[r2SCAN] NdNiP (P63/mmc): ρλ figure of merit along the worst transport axis = 31.1 ×10⁻¹⁶ Ω m²
[r2SCAN] Cu8Zn2Ga (Immm): imaginary part of the interband dielectric function at 0.5 eV = 80, imaginary part of the interband dielectric function at 0.75 eV = 40, imaginary part of the interband dielectric function at 1 eV = 19, imaginary part of the interband dielectric function at 1.25 eV = 9.9, imaginary part of the interband dielectric function at 1.5 eV = 6.2, imaginary part of the interband dielectric function at 2 eV = 4.5
[r2SCAN] VMoAs2 (Pmc21): ρλ figure of merit along the worst transport axis = 98.3 ×10⁻¹⁶ Ω m²
[r2SCAN+rVV10] Y4InTe3 (Cmmm): average Bader volume of Y = 17.5 Å³, average Bader volume of In = 41.1 Å³, average Bader volume of Te = 41.3 Å³